First-principles data

Within PBEsol, Mg2CdZnO4 [P-4m2] (at 8 GPa) is found to have a lowest optical phonon at the zone centre (negative if imaginary) of 67.04 cm⁻¹, a mean lattice thermal conductivity at 300 K of 16.08 W/(m K), a lattice thermal conductivity across the c axis at 300 K of 20.92 W/(m K), a lattice thermal conductivity along the c axis at 300 K of 6.398 W/(m K) and a mean lattice thermal conductivity at 300 K with a single isotope of each element of 16.85 W/(m K).